DFT results

Calculations on AsCdTl (space group P4/nmm) with r2SCAN with spin-orbit coupling yield an inversion energy by r2SCAN (negative if inverted) of 1.81 eV.
With r²SCAN, we obtain for YPaAl2C3 (space group P2/m) a density of 6.78 g/cm³, an energy above competing phases of 27 meV/atom, a cohesive energy of 6.26 eV/atom and a states at Fermi level of 0.17 per eV per atom.
With r²SCAN, we obtain for bismuth arsenate (BiAsO4) (space group I4_1/amd) a highest vibration at Γ, without the longitudinal shift of 842 cm⁻¹, a strongest Raman line between 700 and 1400 cm⁻¹ of 842 cm⁻¹, a scattering efficiency of the strongest Raman line between 700 and 1400 cm⁻¹ of 534.9 10⁻⁹ per cm and steradian, a scattering efficiency of all the Raman lines between 700 and 1400 cm⁻¹, longitudinal ones aside of 950.9 10⁻⁹ per cm and steradian and a share of the strongest Raman line between 700 and 1400 cm⁻¹ in the spectrum's area of 39 %.
With PBEsol, we obtain for Na2LiTbCl6 (space group R3) (remark: 4f moments left out) a net magnetic moment of 0.00 μB per atom.